Crystal	Space group	System	Theory	Remark	Result
hydroxylated (001) surface of monoclinic HfO2, with 7.6 bridging OH per square nanometre	-	ordered monolayer of the aminosilane C10H17NSi (O-H* + R-SiMe2(NMe2) → O-SiMe2R* + HNMe2, R = phenyl), molecular coverage 2.53 nm⁻², 2 per periodic cell	optB88-vdW on rev-vdW-DF2 geometries	not checked against measurements	average reaction energy per adsorbate (uncoated surface and gas as reference, negative = favourable) -1.15 eV
amorphous InGaZnO4 (cooled at 3 K/ps)	-	O atom (bonded to 2 In and 1 Ga at 1.81 to 2.10 Å), defect-free, quenched sample 6	r2SCAN with semicore states	such values missed their lab check; a learned potential made the glass	C_Q (e²qQ/h) of ¹⁷O 5.94 MHz
amorphous In-Ga-Zn oxide (In:Ga:Zn = 1:4:1)	-	Ga atom (bonded to 4 O; to 5 O without the defect; 2.22 Å from the defect) at interstitial H (charge -1; as H on metal; nearest metals In at 1.8 Å, Ga at 2.2 Å, Ga at 2.5 Å, Ga at 2.7 Å and In at 2.8 Å)	HSE06 on r2SCAN geometries	such values missed their lab check; a learned potential made the glass; usually not the lowest form at this charge; includes a lasting rearrangement of the glass	C_Q (e²qQ/h) of ⁷¹Ga 17.1 MHz
CO adsorbed on Ir(211) precovered with 9.1 O per nm²	-	1.09 nm² cell	rev-vdW-DF2	this method missed its lab check on clean surfaces; the layer has a lower arrangement that the search missed; the search may have missed a lower arrangement of the layer	energy of adsorption (negative = exothermic) -1.87 eV; ΔE_ads relative to the clean surface (positive = weaker adsorption) 0.59 eV
OH-covered a-SiO2 with 4.1 OH sites per nm²	-	reaction O-H* + O-Y(MeCp)2* → (O)2Y(MeCp)* + MeCpH (later ligand exchange; following O-H* + Y(MeCp)3 → O-Y(MeCp)2* + MeCpH; the grafted Y is bonded to one O and one OH of the surface), calculated in a cell of 1.45 square nanometers	r2SCAN+rVV10	one patch of a glass that a learned potential made	vacuum-aligned highest occupied eigenvalue of the initial slab -5.73 eV; vacuum-referenced LUMO level of the slab prior to the reaction -1.91 eV; outward dipole change Δμ per cell (TS − initial surface) 0.36 e Å; Hirshfeld charge on the reacting Y atom in the transition state 0.77 e
reaction Ru(dmbd)(CO)3* → Ru(CH3C(CH)C(CH2)CH3)(CO)3* + H* on Ru(10-15) precovered with 1.2 dmbd per nm²	-	1.69 nm² cell, dmbd: 2,3-dimethylbutadiene	harmonic transition-state theory on rev-vdW-DF2	this method missed its lab check on clean surfaces' barriers; an adsorbed state may be short-lived; may be too fast, as any rise to the separated fragments isn't counted	log10 of the forward rate constant in s⁻¹ at 200 °C 6.4; log10 of the forward rate constant in s⁻¹ at 300 °C 7.2; log10 of the forward rate constant in s⁻¹ at 400 °C 7.9
hexagonal La2O3	P-3m1	Ge on La's site next to Si on La's site, charge +1, spin 1/2, about C1 symmetry, nucleus: La with 7 O at 2.31 to 3.01 Å, 4.88 Å from the atom with the most spin	hybrid DFT (HSE06)	this charge is never the stable one	Voronoi atomic spin population ρ 0.004 electrons; site-projected net spin of p character (PAW sphere) 0.001 electrons; d-orbital spin population in the atom's PAW sphere 0.001 electrons
amorphous 10:1:1 indium-gallium-zinc oxide	-	O atom (bonded to 3 In; 3.04 Å from the defect) at interstitial H (charge -1; as H on metal; nearest metals In at 1.8 Å, Zn at 2.7 Å, In at 2.9 Å, In at 3.3 Å and Ga at 3.3 Å)	HSE06 on r2SCAN geometries	such values missed their lab check; a learned potential made the glass; the structure isn't a minimum in HSE06; usually not the lowest form at this charge	C_Q (e²qQ/h) of ¹⁷O 5.22 MHz
(Ca, Zr) co-substituted perovskite BaTiO3 (1 Ca on Ba sites and 1 Zr on Ti sites per 8 formula units)	-	one special quasirandom structure relaxed to zero stress, space group R3m, pseudocubic a ≤ b ≤ c	DFT-PBEsol	the same calculation in PBEsol on the r2SCAN+rVV10 structure missed its lab check	a-axis high-frequency permittivity ε_∞ 5.71; high-frequency dielectric constant along b 5.71; ε_∞ along c 5.71
bond scission of adsorbed RhO(CH2CHCH2) that gives Rh(CH2CHCH2)* and O* on rhodium (100)	-	-	harmonic transition-state theory on RPBE//rev-vdW-DF2	-	log10 of the forward rate constant in s⁻¹ at 200 °C 12.9; log10 of the forward rate constant in s⁻¹ at 300 °C 13.0; log10 of the forward rate constant in s⁻¹ at 400 °C 13.1; log10(k_rev/s⁻¹) at 300 °C, per site at unit coverages 10.4
N_2O≡Si• dangling bond with added S, near the Si4O5N2/Si(001) interface	-	at a depth of 1.9 Å in amorphous Si4O5N2 from interface 1	HISS	one site in one model; the site was built around H, so may be tight; a lower structure may be missing; not checked against measurements	energy gain on capture of a free S atom (positive if bound) without change of the charge state 0 3.40 eV; energy gain on capture of a free S atom (positive if bound) without change of the charge state -1 4.66 eV; binding energy relative to an isolated S atom with the Fermi level at the Si valence band maximum (positive = bound) 2.11 eV; binding energy relative to an isolated S atom with the Fermi level at Si midgap (positive = bound) 2.82 eV; E_b vs. free S atom (E_F = E_C of Si, positive if bound) 4.09 eV
amorphous 2:1:1 indium-gallium-zinc oxide	-	O atom (neighbours In at 2.04 Å (which has 4 O), In at 2.12 Å (5 O), In at 2.21 Å (6 O), In at 2.35 Å (6 O)), defect-free, melt-quenched sample 6, broadened by 1 eV, energy scale aligned to the experimental peak of ZnO	LAK with a full core hole on r2SCAN geometries	not checked against measurements; a learned potential made the glass	O K-edge absorption intensity at the top of peak 1 of 2 (as a cross section) 0.82 Mb; O K-edge XAS peak cross-section (peak 2 of 2) 0.94 Mb